Calculated properties

| Crystal | Symmetry | Case | Method | Remark | Result |
|---|---|---|---|---|---|
| rhombohedral Sc6WO12 (scandium tungsten oxide) | R-3, rhombohedral | tungsten-site niobium (Nb(W)), in the growth that favours it most | r2SCAN with HSE06 band edges | - | formation energy with Fermi level at valence band top (charge -1) 2.61 eV |
| Hf3N4 | C2/m | O on N's site, site 4i at 0.15 0 0.34, in the growth that favours it most | r2SCAN with HSE06 band edges | further charges may be stable | formation energy with Fermi level at valence band top (charge +1) -1.73 eV; formation energy with Fermi level at valence band top (charge 0) 0.15 eV |
| monoclinic Sr2Ge3O8 | C2/m, monoclinic | germanium-site aluminum (Al(Ge)), site 4h at 0 0.26 0.5, in the growth that favours it most | r2SCAN with HSE06 band edges | - | formation energy with Fermi level at valence band top (charge 0) 1.78 eV; formation energy with Fermi level at valence band top (charge -1) 3.36 eV |
| ilmenite-type ZnTiO3 | R-3 | interstitial Zn, in the growth that favours it most | r2SCAN with HSE06 band edges | further charges may be stable | formation energy with Fermi level at valence band top (charge +1) -0.79 eV |
| Bi2Pt2O7 pyrochlore | - | bismuth-site lead (Pb(Bi)), in equilibrium with the phases into which the crystal would decompose | r2SCAN with HSE06 band edges | - | formation energy with Fermi level at valence band top (charge -1) 1.39 eV |
| double perovskite Ba2DySbO6 | - | barium-site lanthanum (La(Ba)), in the growth that favours it most | r2SCAN with HSE06 band edges | further charges may be stable | formation energy with Fermi level at valence band top (charge +1) -2.31 eV |
| Ba3Sc4O9 | R-3m | La on Ba's site, site 6c at 0 0 0.42, in the growth that favours it most | r2SCAN with HSE06 band edges | - | formation energy with Fermi level at valence band top (charge +1) -3.09 eV; formation energy with Fermi level at valence band top (charge 0) 0.96 eV; formation energy with Fermi level at valence band top (charge -1) 5.72 eV |
| alpha-KHF2 | - | fluorine-site chlorine (Cl(F)), in the growth that favours it most | r2SCAN with HSE06 band edges | - | formation energy with Fermi level at valence band top (charge +1) -1.04 eV; formation energy with Fermi level at valence band top (charge 0) 0.78 eV |
| triclinic Bi4Ta2O11 (bismuth tantalum oxide) | P-1, triclinic | antisite tantalum on the bismuth sublattice (Ta(Bi)), site 2i at 0.25 0.87 0.02, in the growth that favours it most | r2SCAN with HSE06 band edges | further charges may be stable | formation energy with Fermi level at valence band top (charge +1) -0.36 eV |
| cubic ordered In0.25Al0.75Sb | P-43m, cubic | indium-site cerium (Ce(In)), in the growth that favours it most | r2SCAN+rVV10 with HSE06 band edges | - | formation energy with Fermi level at valence band top (charge -1) 3.87 eV |
| cubic CdS | F-43m, cubic | titanium interstitial (Ti(i)), in the growth that favours it most | r2SCAN with HSE06 band edges | further charges may be stable | formation energy with Fermi level at valence band top (charge +2) -0.62 eV |
| monoclinic CdZn2Te3 (cadmium zinc telluride) | Cc, monoclinic | cadmium-site gadolinium (Gd(Cd)), in the growth that favours it most | r2SCAN+rVV10 with HSE06 band edges | further charges may be stable | formation energy with Fermi level at valence band top (charge +1) 0.52 eV; formation energy with Fermi level at valence band top (charge -1) 4.36 eV; formation energy with Fermi level at valence band top (charge -2) 7.07 eV |
| monoclinic Ga2O3 | - | gallium-site gadolinium (Gd(Ga)), site 4i at 0.34 0 0.19, in the growth that favours it most | r2SCAN with HSE06 band edges | - | formation energy with Fermi level at valence band top (charge 0) 1.71 eV |
| tetragonal ZrO2 | - | zirconium-site rhenium (Re(Zr)), in the growth that favours it most | r2SCAN with HSE06 band edges | - | formation energy with Fermi level at valence band top (charge +3) -6.96 eV; formation energy with Fermi level at valence band top (charge +2) -4.60 eV; formation energy with Fermi level at valence band top (charge +1) -1.76 eV; formation energy with Fermi level at valence band top (charge 0) 2.29 eV; formation energy with Fermi level at valence band top (charge -1) 6.82 eV |
| tetragonal ordered Sr0.5Ca0.5O | I4_1/amd, tetragonal | interstitial calcium (Ca(i)), in the growth that favours it most | r2SCAN with HSE06 band edges | further charges may be stable | formation energy with Fermi level at valence band top (charge +2) -2.48 eV |
| monoclinic GaVO4 (gallium vanadium oxide) | C2/m, monoclinic | gallium-site cobalt (Co(Ga)), in the growth that favours it most | r2SCAN with HSE06 band edges | further charges may be stable | formation energy with Fermi level at valence band top (charge +4) -1.55 eV |